* the reaction CoCp(CO)2(g) + 2 SiHCl3(g) + 1/2 H2(g) → CoSi(s) + SiCl4(g) + CpH(g) + 2 CO(g) + 2 HCl(g): optB88-vdW//rev-vdW-DF2 (remark: this method missed its lab check, putting depositions too far uphill) reaction energy (electronic) 2.26 eV, free energy of reaction, ΔG_r, at 200 °C and a partial pressure of 1 bar for each gas 0.59 eV, free energy of reaction, ΔG_r, at 300 °C and a partial pressure of 1 bar for each gas 0.26 eV, free energy of reaction, ΔG_r, at 400 °C and a partial pressure of 1 bar for each gas -0.06 eV
* fluorinated (-111) facet of m-ZrO2 carrying 18.0 F per square nanometre, reaction Zr* + 4 F* + Hacac(g) → Zr vacancy + ZrF3(acac)(g) + HF(g) at a top Zr atom (originally bonded to already come out onto the surface, 6.4 Å from its site, and has 6 F), rebuilt surface structure, A_cell = 1.33 nm²: RPBE//r2SCAN+rVV10 (remark: r2SCAN+rVV10 missed its lab check on which materials etch; the surface has many rebuilt forms, and lower ones may exist; the surface is metastable, as it has a lower form) ΔE_overall per atom removed 1.01 eV
* zinc oxide ZnO, Se-for-O substitution, charge +1, spin 1/2, about C1 symmetry, nucleus: Zn with 3 O at 1.92 to 1.93 Å and 1 Se at 2.49 Å, 2.49 Å from the atom with the most spin: r2SCAN on HSE06 geometries ⁶⁷Zn quadrupolar coupling constant C_Q 39.6 MHz, spin density integrated over the atom's Voronoi cell 0.039 electrons
* bare Ru(0001), reaction [C5H9O2]* + Ru(tmm)(CO)3 → [C5H9O2]Ru(tmm)(CO)2* + CO (Ru(tmm)(CO)3 = tricarbonyl(trimethylenemethane)ruthenium) at a full inhibitor layer of pivalic acid (bound by tBuCOOH → C5H9O2* + ½ H2; 3.8 per nm²), less one molecule per cell,, 1.57 nm² cell, gas at 10 Pa: transition-state theory on r2SCAN+rVV10 (remark: not checked against measurements; from a constrained structure, not a true saddle; the products lie above the transition state; with estimated vibrations) lg(A/s⁻¹) for the forward reaction of the adsorbed reactant, T = 250 °C 12.5, log k (base 10, k in s⁻¹) for the surface reaction from the adsorbed state at 250 °C 5.7
* SF6 adsorbed on α-cristobalite SiO2(101) with 2.4 –OSi(CH3)3 and 2.4 –OH per nm², associative (non-dissociative) adsorption at 0.61 nm⁻²: RPBE-D3//r2SCAN+rVV10 (remark: not checked against measurements; one of several forms of this termination) E_slab+ads − E_slab − E_ads,free -0.19 eV
* amorphous indium gallium zinc oxide with an atomic ratio of In:Ga:Zn = 2:1:2, In atom (bonded to 5 O; 3.85 Å from the defect) at an O vacancy (charge +2; the missing O was bonded to 3 In; nearest metals In at 2.5 Å, In at 2.5 Å, In at 2.5 Å, In at 3.3 Å and Zn at 3.4 Å): r²SCAN (remark: not checked against measurements; a learned potential made the glass; includes a lasting rearrangement of the glass; without the cell's charged background, about 0.2 eV higher per unit of positive charge; with the core hole its sign may differ) In 1s binding energy shift in the initial-state approximation, relative to the In mean in the pristine film 0.41 eV, initial-state indium 1s core-electron binding energy minus that of the same atom without the defect 0.11 eV
* the reaction NO* → N* + O* on Si-terminated hexagonal MoSi2(10-11): RPBE//rev-vdW-DF2 reaction barrier measured from the adsorbed reactant 0.09 eV
* OH-terminated amorphous Al2O3 (7.2 OH nm⁻²), reaction [C5H7O2]* + Mo(C6H6)2 → [C5H7O2]Mo(C6H6)* + C6H6 at a full inhibitor layer of acetylacetone (enol) (bound by Hacac + OH* → C5H7O2* + H2O; 3.6 per nm²), less one molecule per cell,, A = 1.11 nm² per cell: r2SCAN+rVV10 (remark: an unconfirmed saddle; one patch of a glass that a learned potential made; the slab has a lower form) Bader charge of the reacting O atom at the transition state -1.15 e, Bader charge of the reacting Mo atom at the transition state 1.44 e
* the reaction SiHCl2* → SiCl2* + H* on Rh(211): RPBE//rev-vdW-DF2 (remark: the saddle is mainly another motion than the bond's breaking) reaction barrier measured from the adsorbed reactant 0.31 eV
* R3m phase of InGaZnO4 with germanium impurities occupying 6.25% of the indium lattice sites (7.7×10²⁰ per cm³), Ga and Zn on separate crystal planes, periodically arranged neutral dopants, cell fixed to the undoped r2SCAN one, spin-orbit interaction omitted: TASK on r2SCAN geometries (remark: not checked against measurements) rigid-band Fermi level above the CBM of the pristine host at the same electron density 0.918 eV, DOS at the Fermi level in the rigid-band approximation (undoped host, same electron density) 1.5e+21 per eV per cm³
* vacancy-compensated Sc-doped Pca2₁ Hf0.5Zr0.5O2, Sc on 6.25% of cation sites and vacancies on 1.56% of O sites, in-plane lattice fixed to the polar phase's (111) plane at +1% biaxial strain, most stable orientation of this phase, one Hf15Zr15Sc2O63 special quasirandom structure: r²SCAN (remark: not checked against measurements) shortest pseudocubic lattice parameter 5.067 Å, intermediate pseudocubic lattice parameter 5.111 Å, longest edge of the pseudocubic cell 5.276 Å
* CuI⁺ + CuI⁻ ion-pair channel in electron collisions with gas-phase [CuI]2: ωB97M-V//ωB97X-D3(BJ) (remark: not checked against measurements) thermochemical onset at 0 K 9.75 eV